Simulation summary

We ran MACE-MPA-0 (machine-learned potential) on L12 Ag3Au in Pm-3m and found that its mixing enthalpy (reference states: Au and Ag, both in space group Fm-3m) is -42.72 meV/atom.